DFT results

GeC$_{2}$O$_{6}$ (No. 21) | TPSS | calculated minimum direct band gap: 4.556 eV